DFT results

When a N<sub>O</sub> center (3-fold site) in CaH<sub>2</sub>PbO<sub>2</sub>Br<sub>2</sub> (space group No. 8) (1/8 substitution) is calculated with hybrid DFT (HSE06) (remark: doubtful: the result may have an error that comes from the set-up or the analysis), the largest spin moment on one atom is 0.237 μB.

When thallium(I) astatide (TlAt) (space group No. 225) is calculated with DFT (r2SCAN), the lattice constant a is 7.162 Å.

When NbAu<sub>5</sub> (space group No. 10) is calculated with MACE-MPA-0 (machine-learned potential) (remark: doubtful: it relaxed to a cell whose proportions differ from the given one's by over 8%), the bulk modulus is 144 GPa.

When the NbPtCu(11-20) surface (space group No. 187) (6.5 Å thin film) is calculated with DFT (r2SCAN), the surface energy is 2.4 J/m².

We ran DFT (r2SCAN) on the BaSr<sub>2</sub>O<sub>3</sub>(100) surface (space group No. 71) (9.2 Å thin film) and found that its electron affinity is 1.0 eV.

When HfZr<sub>7</sub>Pt<sub>2</sub>Cu<sub>2</sub> (space group No. 8) is calculated with MACE-MPA-0 (machine-learned potential), the bulk modulus is 142 GPa.

When a N<sub>C</sub><sup>0</sup> center (3-fold site) in K<sub>3</sub>CuC<sub>4</sub>N<sub>4</sub> (space group No. 161) (24-site supercell) is calculated with hybrid DFT (HSE06), the mean outward shift of the defect site's first shell of neighbours is -0.071 Å and the largest shift of a host atom is 0.195 Å.

We ran PET-OMAD-S (machine-learned potential) on the In<sub>4</sub>AlP<sub>5</sub>(100) surface (space group No. 119) (4.1 Å thin film) and found that its surface energy is 0.6 J/m².

When a K<sub>i</sub><sup>0</sup> center in trigonal barium silicide (space group No. 164) (54-site supercell) is calculated with DFT (r2SCAN) (remark: doubtful: the cells may differ in a second way, such as a distortion that only some of them made, so their differences needn't come from the stated change), the density of states within about 0.4 eV of the Fermi level is 0.298 states/eV per atom.

We ran DFT (PBEsol) on the CdZn<sub>3</sub>Se<sub>3</sub>Te(11-20) surface (space group No. 156) (4.1 Å thin film) and found that its ionization potential is 5.9 eV.

When Mg<sub>2</sub>Ag<sub>3</sub>In (space group No. 164) is calculated with DFT (PBEsol), the density of states within about 0.2 eV of the Fermi level is 0.235 states/eV per atom.

We ran hybrid DFT (HSE06) on the (10-10) surface of Y3ZnAl2 (space group P-3m1) (4.4 Å film) and found that its computed band gap is 0.0 eV.

We ran rev-vdW-DF2 on a Se<sub>N</sub> center in Ge<sub>2</sub>N<sub>2</sub>O (space group No. 36) (1/16 substitution) (remark: doubtful: it includes the strain energy of another functional's geometry) and found that its substitution energy is 2.6 eV.

We ran SOGGA on a Sb<sub>As</sub> center in Sc<sub>3</sub>AsS<sub>2</sub> (space group No. 164) (1/4 substitution) and found that its density of states within about 0.4 eV of the Fermi level is 0.416 states/eV per atom.

When HfMoS<sub>2</sub>TeSe (space group No. 44) is calculated with DFT (LDA), the computed band gap is 0.0 eV.

We ran PBEsol+DMFT on MnCo<sub>2</sub>Si (space group No. 123) and found that its largest lasting moment of a d shell in the paramagnet is 3.292 μB and its largest instantaneous moment of a d shell is 3.493 μB.